According to r2SCAN+rVV10, an interstitial C atom (C_{i}) in cristobalite-like GeSe2 in #122 has a distance from the C atom to its nearest neighbour, Se (charge +2) of 1.82 Å, a distance from the C atom to its nearest neighbour, Se (charge +1) of 1.76 Å, a distance from the C atom to its nearest neighbour, Se (charge 0) of 1.76 Å, a distance from the C atom to its nearest neighbour, Se (charge -1) of 1.80 Å and a distance from the C atom to its nearest neighbour, Se (charge -2) of 1.81 Å.
According to DD-RSH-CAM, an interstitial C atom (C_{i}) in wurtzite CdSe in #186 has a distance from the C atom to its nearest neighbour, Se (charge +4) of 1.85 Å, a distance from the C atom to its nearest neighbour, Se (charge +3) of 1.89 Å, a distance from the C atom to its nearest neighbour, Se (charge +1) of 1.74 Å and a distance from the C atom to its nearest neighbour, Se (charge 0) of 1.82 Å.